{"formula": "ZrNbAl", "sg": "No. 139", "xc": "r²SCAN", "wavelength (dip in reflectance) [nm]": 520, "reflectance (dip in reflectance) [%]": 49}
{"formula": "ZnInP", "sg": "No. 166", "xc": "r²SCAN", "wavelength (dip in reflectance) [nm]": 410, "reflectance (dip in reflectance) [%]": 52}